First-principles data

B2GP-PLYP-D3(BJ)//ωB97X-D3(BJ) run on the gas-phase dissociative electron attachment e⁻ + Mo(O)HCl → MoHCl⁻ + O (remark: not checked against measurements) finished: 0 K thermochemical threshold energy = 5.14 eV
DFT-r2SCAN run on m-HfO2, N on the O site next to In on the Hf site, charge +1, at a 3-fold site of O, C1 symmetry, local vibrational mode: the only one, mainly a stretch of O-N (remark: its lab check passed, but had no case like this) finished: harmonic wavenumber ν̃ = 963 cm-1, harmonic frequency ω with nitrogen-15 substituted for the defect's nitrogen-14 atom = 945 cm-1, harmonic vibrational frequency with ¹⁸O substituted for ¹⁶O at an O site 1.41 Å from the defect N atom = 939 cm-1
DFT-PBEsol run on β-Si3N4(0001) covered with NH2 (6.0 nm⁻²) and NH (6.0 nm⁻²), band of the wag of NH2 bonded to Hf and Si (mixed with the Si-N stretch of NH2 bonded to Hf and Si; the lower in wavenumber of 2 such; one mode per cell) at the reacting site after the step N-H* + Hf(OMe)4 → N-Hf(OMe)3* + MeOH, cell area 1.5 nm² (remark: not checked against measurements; the product may have lower forms) finished: IR band intensity per simulation cell (electric field along the surface normal) = 5.1 km/mol
PBEsol + Landauer transport run on S at the Σ19 (116)[1-10] symmetric tilt grain boundary in bcc Mo, interstitial, 1.63 solute atoms per nm² (remark: the same calculation in r2SCAN missed its lab check on pure metals' clean boundaries; may not be converged) finished: solute contribution to the specific grain boundary resistance = 0.061 fΩ m², area-specific resistance = 0.881 fΩ m², mean electron reflectance = 52.8 %, area-normalised Landauer conductance, G/A = 0.5997 ×10¹⁵ S/m²
DFT-r2SCAN run on As substituting for Si at the coincidence interface of tetragonal MoSi2(110) with Si-terminated 3C-SiC(111), one solute atom per 0.71 nm², matched at 4:9 surface cells, rotated by 0.1°, SiC strained by -2% and -2.3% (remark: not checked against measurements; an idealized interface, with no sites tried inside the SiC) finished: segregation energy at the most stable site, relative to a substitutional site in bulk MoSi2 (negative = favorable segregation) = -0.82 eV
ωB97X-D3(BJ) run on gaseous Sn(allyl)2⁺, doublet, rearranged, cation of: bis(allyl)tin finished: zero-point energy = 3.772 eV
PBE0-D3(BJ)//ωB97X-D3(BJ) run on the gas-phase dissociation SiHI2 → SiHI + I (remark: not checked against measurements) finished: BDE at 0 K = 2.14 eV
optB88-vdW//r2SCAN+rVV10 run on bare Cu(111), reaction Ru(tmm)(CO)3 → Ru(tmm)(CO)2* + CO* (Ru(tmm)(CO)3 = tricarbonyl(trimethylenemethane)ruthenium) at a full inhibitor layer of trichloro(propyl)silane (bound by Si(nPr)Cl3 → SiC3H7Cl2* + Cl*; 2.0 per nm²), 1.48 nm² cell (remark: not checked against measurements; a spectator ligand has slipped on or left its metal; the inhibitors move aside, over an unknown barrier) finished: transition-state energy relative to the separated reactants = 1.51 eV, surface reaction barrier starting from the adsorbed state = 2.19 eV, shift of the transition-state energy by the inhibitor, inhibited less uninhibited surface, each at its best site = 1.55 eV, final-state energy with products adsorbed, relative to reactants at infinite separation = 1.50 eV
DFT-PBEsol run on single Ni atom adsorbed on the H-passivated Si(100)-2×1 surface with one H per dimer atom, reacted surface configurations included (remark: the same calculation in r2SCAN+rVV10 missed its lab check; an atom lies within the surface; it reacts with the surface, and a lower structure may well be missing) finished: energy required to remove the adatom from the surface to vacuum as a free atom = 5.08 eV
r2SCAN+rVV10 run on clean W(110), reaction Mo(NtBu)2(NMe2)2 → Mo(NtBu)2(NMe2)* + NMe2* (Mo(NtBu)2(NMe2)2 = bis(tert-butylimido)bis(dimethylamido)molybdenum) at a full inhibitor layer of bis(dimethylamino)dimethylsilane (bound by SiMe2(NMe2)2 → SiC4H12N* + C2H6N*; 1.3 per nm²), less one molecule per cell,, 1.48 nm² supercell (remark: an unconfirmed saddle; the inhibitors move aside, over an unknown barrier) finished: TS bond length of the reacting Mo–N pair = 3.26 Å, TS bond length of the reacting Mo–W pair = 2.75 Å, TS bond length of the reacting N–W pair = 2.09 Å
ωB97X-D3(BJ) run on gaseous InCl(OtBu), name: (tert-butoxo)chloroindium finished: Hirshfeld charge q(In) = 0.50 e, Hirshfeld charge q(Cl) = -0.29 e, net Hirshfeld charge on the OtBu ligand = -0.22 e, Hirshfeld spin on In = 0.63, Hirshfeld spin on Cl = 0.14, Hirshfeld spin density on the OtBu ligand = 0.23
rev-vdW-DF2 run on reaction Co(iPr-amd)2(g) + Al(CH3)3(g) → CoAl(s) + 2 CH3CN(g) + 13/2 C2H4(g) + 2 HCN(g) + 9/2 H2(g), iPr-amd: N,N'-diisopropylacetamidinate (remark: this method missed its lab check, putting depositions too far uphill) finished: ΔE_el for the reaction = 10.05 eV, reaction free energy at 200 °C with each gas at 1 bar = -0.65 eV, reaction free energy at 300 °C with each gas at 1 bar = -2.54 eV, reaction free energy at 400 °C with each gas at 1 bar = -4.42 eV
DFT-HSE06 run on interstitial H near the interface of Si3N4 on the polar faces of Al0.25Ga0.75N, 1.2 Å into the Al0.25Ga0.75N from interface 1, the metal face, (0001), of Al0.25Ga0.75N against Si3N4, bonded to 1 N at charge +1, bonded to 2 Al + 1 Ga at charge -1, Fermi level at the VBM of Al0.25Ga0.75N, against H2 molecules (remark: one site in one model; the H stays a proton, with its electrons on the stack's own atoms; not checked against measurements) finished: defect formation energy in charge state 0 = 2.68 eV
r2SCAN+rVV10 run on one Au atom on free-standing monolayer graphene with a single C vacancy at 4% biaxial stretching (remark: this method missed its lab check) finished: binding energy at the most stable site, relative to the free atom (positive = bound) = 3.63 eV, transition-state energy relative to the isolated atom, for passage through the sheet = -2.40 eV, relative energy of the deepest site (zero: Au atom in its bulk) = 0.19 eV, E_f of the penetration transition state (μ_Au = bulk Au) = 1.41 eV, energy of the lowest-energy site referenced to the adatom on the pristine sheet = -3.03 eV, saddle-point energy for permeation through the sheet, relative to an adatom on the pristine sheet = -1.81 eV
ωB97X-D3(BJ) run on gaseous Hf(NH2)(NMe2)3⁻, doublet, anion of: amidotris(dimethylamido)hafnium (remark: the ion is at best metastable) finished: lowest integrated Hirshfeld spin density on a dimethylamido (NMe2) ligand = 0.04, maximum spin population on an individual dimethylamide ligand from Hirshfeld analysis = 0.14
RPBE//r2SCAN+rVV10 run on rearranged form of bare β-Ga2O3(010), after replacing 10.2 O per nm² by S, reaction O(surface) + H2S(g) → S(surface) + H2O(g), 1.37 nm² cell (remark: not checked against measurements; a rebuilt layer, which a real surface needn't reach) finished: integral reaction energy at this coverage, averaged from zero coverage = -0.48 eV, interval-averaged reaction energy (coverage from 7.3/nm² to the current coverage) = 0.02 eV
a collision-limit estimate on PBE0-D3(BJ) with Lindemann falloff run on gas-phase reaction Ru(dmbd)(CO)3 → Ru(CO)3 + dmbd, dmbd: 2,3-dimethylbutadiene (remark: not checked against measurements) finished: log10(k_max / s⁻¹) at 300 °C in 100 Pa N2, with k_max an upper bound on the rate constant = -4.9
DFT-PBEsol run on wurtzite AlN with Zn on 8.33% of the cation sites and Hf on 8.33% of the cation sites, (0001) film at +1% biaxial strain, one quasi-random Al40Zn4Hf4N48 cell (remark: the same calculation in r2SCAN+rVV10 missed its lab check) finished: thickness coupling coefficient kt² = 12.7 %
scalar-relativistic ωB97M-V run on K–Ge pair (neutral atoms, isolated), lowest-energy state found, classical scattering from the repulsive branch, as a function of c.m. collision energy (remark: not checked against measurements) finished: transport cross section at 100 eV = 3.83 Å², transport cross section at 300 eV = 2.19 Å², transport cross section at 1000 eV = 1.08 Å², transport cross section at 3000 eV = 0.530 Å²
ωB97M-V//ωB97X-D3(BJ) run on gas-phase dissociation MoCpH2⁺ (rearranged) → MoH2 + Cp⁺ (remark: not checked against measurements) finished: 0 K dissociation energy = 5.18 eV
PBEsol on rescaled r2SCAN geometries run on Ru in P6_3/mmc, No. 194, unsupported 0.64-nm-thick nanosheet with (0001) faces, made, slab of 3 atomic layers, ordered Cl adlayer (7.9 atoms/nm²) on the top surface, 300 K, transport along [11-20] (remark: not checked against measurements; the adsorbed atoms are so close that they probably repel and overlap) finished: width-normalised Sharvin conductance G_Sh/W = 12.0 G₀/nm, area-normalized ballistic conductance = 1.46 ×10¹⁵ S/m², specific ballistic conductance (G/A) divided by its bulk value = 0.993, electrical conductivity normalized to the bulk value for the same constant relaxation time = 0.813, ballistic conductance relative to the clean film along the same crystal direction = 0.881
DFT-r2SCAN run on α-quartz SiO2 in P3221, Mg on Si's site next to Sn on Si's site, net spin 1 μB at charge +1 and 0 μB at charge 0 (remark: it has rearranged away from the named sites; the same atoms are lower as another defect; such values missed their lab check) finished: 1D effective phonon energy ħΩ, charge +1, +1/0 CCD = 25 meV, relaxation energy in charge state 0, from the equilibrium geometry of charge state +1 = 1.76 eV, Huang–Rhys S of the final charge state 0 after a vertical transition at the geometry of charge state +1 = 44, 1D effective phonon energy ħΩ, charge 0, +1/0 CCD = 34 meV, PL band width W(0 K) for electron capture by the +1 state = 0.59 eV
r2SCAN-D4//ωB97X-D3(BJ) run on gas-phase dissociative electron attachment e⁻ + InH2(hmds) → InH2⁻ + hmds, hmds: bis(trimethylsilyl)amido (remark: not checked against measurements) finished: 0 K thermochemical threshold energy = 1.94 eV
rev-vdW-DF2 run on RhCl(PF3)2_ads + BH2_ads → Rh(PF3)2_ads + BH2Cl_ads over Rh(211) (remark: this method puts whole depositions too far uphill; a bond is so stretched that an adsorbate may be little more than its pieces) finished: ΔE_rxn (species adsorbed separately) = 0.12 eV